one Cs atom on free-standing monolayer h-BN with a single N vacancy, where it lands from above | r²SCAN+rVV10 (remark: this method missed its lab check) | out-of-plane position relative to the sheet center plane 2.88 Å
bare Ru(0001), ordered monolayer of the phosphonic acid C4H11O3P (R-PO(OH)2 → RPO3* + H2, R = butyl), 3.17 molecules per nm², 1 per cell | BEEF-vdW on rev-vdW-DF2 geometries (remark: this kind of calculation missed its lab check; such changes were mostly too negative) | coating-induced work function change -0.69 eV
gas-phase reaction TeCl → Te + Cl | CCSD(T)//PBE0-D3(BJ) (remark: spin-orbit coupling is treated only roughly) | BDE_298 249.5 kJ mol⁻¹
unsupported (011) nanosheet comprising 8 cationic layers of orthorhombic Pca21-HfO₂, polar axis ∥ c, double-sided HF adsorption at 3 per 37 Å² per face | one-shot HSE06 on r²SCAN+rVV10 orbitals and geometries (remark: not checked against measurements) | E(parent bulk) − E(monoclinic P21/c bulk) 71.9 meV per cation